First-principles data

orthorhombic InSbSe3 in Pnma by full matrix elements in PBEsol, on HSE06's bands → full-matrix-element electron mobility 97 cm² V⁻¹ s⁻¹
trigonal AlCNSi in P3m1, carriers: electrons by full matrix elements in PBEsol, on HSE06's bands → full-matrix-element electron mobility 400 cm² V⁻¹ s⁻¹
cubic As4Si11 in F-43m, carriers: both by full matrix elements in PBEsol, on HSE06's bands → full-matrix-element electron mobility 1000 cm² V⁻¹ s⁻¹, hole mobility μ_h (full matrix elements) 120 cm² V⁻¹ s⁻¹
titanium dioxide-II in Pbcn, carriers: both by full matrix elements in PBEsol, on HSE06's bands → full-matrix-element electron mobility 8 cm² V⁻¹ s⁻¹
alpha-gallium oxyhydroxide in Pnma, carriers: electrons by full matrix elements in PBEsol, on HSE06's bands → full-matrix-element electron mobility 220 cm² V⁻¹ s⁻¹
BiMgSbO6 in P42nm, carriers: electrons by full matrix elements in PBEsol, on HSE06's bands → full-matrix-element electron mobility 310 cm² V⁻¹ s⁻¹
tetragonal zinc hydride (ZnH2) in P4_2/mnm, carriers: electrons by full matrix elements in PBEsol, on HSE06's bands → full-matrix-element electron mobility 920 cm² V⁻¹ s⁻¹
zinc blende boron arsenide, carriers: electrons by full matrix elements in PBEsol, on HSE06's bands → full-matrix-element electron mobility 1600 cm² V⁻¹ s⁻¹
3C-germanium carbide, carriers: both by full matrix elements in PBEsol, on HSE06's bands → full-matrix-element electron mobility 980 cm² V⁻¹ s⁻¹, hole mobility μ_h (full matrix elements) 370 cm² V⁻¹ s⁻¹
half-Heusler niobium iron antimonide, carriers: electrons by full matrix elements in PBEsol, on HSE06's bands → full-matrix-element electron mobility 610 cm² V⁻¹ s⁻¹
rhombohedral GaInO3 in R-3, carriers: electrons by full matrix elements in PBEsol, on HSE06's bands → full-matrix-element electron mobility 450 cm² V⁻¹ s⁻¹
BSb in F-43m, carriers: electrons by full matrix elements in PBEsol, on HSE06's bands → full-matrix-element electron mobility 450 cm² V⁻¹ s⁻¹
rhombohedral O2RbTl in R-3m, carriers: electrons by full matrix elements in PBEsol, on HSE06's bands → full-matrix-element electron mobility 180 cm² V⁻¹ s⁻¹
rhombohedral KTe2Y in R-3m, carriers: electrons by full matrix elements in PBEsol, on HSE06's bands → full-matrix-element electron mobility 52 cm² V⁻¹ s⁻¹
BeCdSn2P4 in I-4 by full matrix elements in PBEsol, on HSE06's bands → full-matrix-element electron mobility 660 cm² V⁻¹ s⁻¹
tetragonal H4K2Pt in P4/mmm, carriers: electrons by full matrix elements in PBEsol, on HSE06's bands → full-matrix-element electron mobility 56 cm² V⁻¹ s⁻¹